Calculated properties

[PBEsol+DMFT] MnFeZrGe₂ in I4̄m2, +1% biaxial strain parallel to (110): largest persistent d-electron local moment in the paramagnet = 2.632 μB, largest instantaneous d-shell magnetic moment = 2.995 μB
[SOGGA] BaCrF₆ in R3̄m, antiferromagnetic order between adjacent (0001) planes (remark: doubtful: it includes the strain energy of another functional's geometry): total energy with respect to the ferromagnetically initialized calculation = 36.78 meV per Cr atom
[vdW-DF3-opt2] Sc₂VPO₈ in I4̄m2, at 6 gigapascals: harmonic mean of the directional hole effective masses = 4.932 m_e
[PET-OMAD-S (machine-learned potential)] TaRh in Pmma: mean atomic volume = 15 Å³ per atom
[RS-DDH] YBrClI in P1̄, +1% uniaxial deformation along [010]: calculated lowest direct bandgap = 4.315 eV
[AM05] 1T-PdSe2 in P-3m1, +2.4% shear strain between [0001] and [1-100]: electronic density of states near the Fermi level (within about 0.2 eV) = 0.414 states/eV per atom, mean Fermi speed = 5.727 10⁵ m/s, strain energy = 0.777 meV per atom, shearing stress = 0.561 GPa
[LC-ωPBE] Pb₄Nb₂O₉ in P6₃/m: calculated lowest direct bandgap = 8.682 eV
[rev-vdW-DF2] AgNCO in Pm: strong-absorption onset (α = 10 μm⁻¹) = 2.741 eV, R at 589 nm = 21.77 %, refractive index at 589 nm = 2.736, imaginary refractive index (589 nm) = 0.174, refractive index at 193 nm = 1.312, imaginary refractive index (193 nm) = 1.443
[HSE06] Cd₄Hg₃S₆Se in R3m (remark: doubtful: it includes the strain energy of another functional's geometry): E_form = -0.5 eV/atom
[PBEsol] cadmium germanium diarsenide in P4̄m2: elastic stiffness c13 = 48.79 GPa, elastic stiffness c33 = 88.87 GPa, elastic stiffness c44 = 32.64 GPa, Poisson's ratio from the Hill-averaged bulk and shear moduli = 0.336, polycrystalline P-wave velocity = 4.006 km/s, polycrystalline transverse sound velocity = 1.993 km/s [expt.: CdGeAs2 (I-42d): Poisson's ratio = 0.32, longitudinal speed of sound = 3.78 km/s]
[r²SCAN+D3(BJ)] La3Al15Ge5O37 in Cc (remark: doubtful: the cell isn't fully relaxed): harmonic mean of the directional hole effective masses = 3.601 m_e
[r2SCAN] Pd5Pt4 in C2/m, on the lattice of Pd5Au4: ⟨dNN⟩ = 2.810 Å, mean distance between the platinum site and the 12 closest atoms = 2.834 Å
[r²SCAN+D3(BJ)] PdNb₂Se₆ in C2/m, +1.5% biaxial strain parallel to (100): maximum distance from Nb to its first-shell neighbors = 2.639 Å, strain along the (100) plane normal = -1.302 %
[MACE-MPA-0 (machine-learned potential)] Cu₂HfSSe₂ in C2/m, +2.4% uniaxial deformation along [010]: mean atomic volume = 21 Å³ per atom
[rev-vdW-DF2] Mo₂SnSe₆ in Cm, -2.4% biaxial strain parallel to (001): mean atomic volume = 22 Å³ per atom
[optPBE-vdW] indium(II) selenide in C2/m, -0.5% biaxial strain parallel to (100): calculated energy band gap = 0.9 eV [expt.: unstrained InSe (ε and β): band gap = 1.25 eV (298 K, direct, approximate)]
[evGW0@r²SCAN] Sn2HfF8 in C2/m, +1.5% biaxial strain in the (001) plane: calculated lowest direct bandgap = 6.935 eV
[HSE06] MgHg₂Zn₃Te₆ in Pmm2, at 2 gigapascals: calculated lowest direct bandgap = 1.468 eV
[r2SCAN] Hf₂AlO in P6₃/mmc: elastic stiffness c33 = 242.6 GPa, elastic stiffness c44 = 110.0 GPa, Poisson's ratio from the Hill-averaged bulk and shear moduli = 0.249, polycrystalline P-wave velocity = 5.181 km/s, polycrystalline transverse sound velocity = 2.995 km/s, ΘD (elastic) = 398.2 K
[BLYP] Y3Sc2SiTe5 in C2/m: electronic density of states near the Fermi level (within about 0.4 eV) = 0.336 states/eV per atom
[PBEsol] Ag₂ZnSnSTe₃ in Cm: shortest Zn nearest-neighbour distance = 2.353 Å, maximum distance from Zn to its first-shell neighbors = 2.680 Å
[HSE06] MgY₃Sn₂ in P4/mmm: mean atomic volume = 27 Å³ per atom
[PET-OMat-S (machine-learned potential)] Co₂Pt in P3̄m1: elastic stiffness c44 = 82.16 GPa, Poisson's ratio from the Hill-averaged bulk and shear moduli = 0.292, polycrystalline P-wave velocity = 5.047 km/s, polycrystalline transverse sound velocity = 2.734 km/s, ΘD (elastic) = 388.4 K
[SCAN] NaLiMgZrSe₄ in P2/m, uniaxially strained by -1.5% along [100], zero transverse strain: calculated energy band gap = 0.8 eV